DFT results

At the transition-state theory on r2SCAN+rVV10 level, the etch step (*Si)2(*SiH)Si(OH) + H2O(g) → (*Si)2Si(OH)2 + *SiH2 (H2O breaking the Si-Si dimer bond) on Si(100)-(2×1), with one H on each dimer atom (1.18 nm² cell) (remark: this method missed its lab check on barriers) shows a lg(r/s⁻¹) per free surface site at 25 °C, starting from the gas at a pressure of 1 Torr of -13.2, a lg(r/s⁻¹) per free surface site at 250 °C, starting from the gas at a pressure of 1 Torr of -6.5, a lg(r/s⁻¹) per free surface site at 600 °C, starting from the gas at a pressure of 1 Torr of -2.9, a log10 of the surface reaction rate constant in s⁻¹ at 25 °C, from the adsorbed state of -10.0, a log10 of the surface reaction rate constant in s⁻¹ at 250 °C, from the adsorbed state of -0.6 and a log10 of the surface reaction rate constant in s⁻¹ at 600 °C, from the adsorbed state of 4.4.

At the transition-state theory on HSE06-D3(BJ)//r2SCAN+rVV10 level, the etch step (*O)2SiF2 + HCl(g) → (*O)SiClF2 + *OH (HCl breaking the Si-O back bond) on α-quartz SiO2(0001) with 9.7 F per nm² (1.44 nm² cell) (remark: r2SCAN+rVV10 missed its lab check on barriers) shows a log10 of the rate of passage through the TS in s⁻¹ per free site from the gas-phase reactant at 1 Torr and 25 °C of -20.3, a log10 of the rate of passage through the TS in s⁻¹ per free site from the gas-phase reactant at 1 Torr and 250 °C of -10.6, a log10 of the rate of passage through the TS in s⁻¹ per free site from the gas-phase reactant at 1 Torr and 600 °C of -5.4, a log10 k (k in s⁻¹, reaction from the adsorbed state, 25 °C) of -14.3 and a log10 k (k in s⁻¹, reaction from the adsorbed state, 250 °C) of -3.6.